Simulation summary

[rev-vdW-DF2] the reaction Ru(Me-amd)(CO)* → Ru(CO)* + Me-amd* on Ru(10-11), Me-amd: N,N'-dimethylacetamidinate (remark: this method puts whole depositions too far uphill; close to its periodic image, so may depend on the cell's size): reaction energy (each species adsorbed separately) = -0.22 eV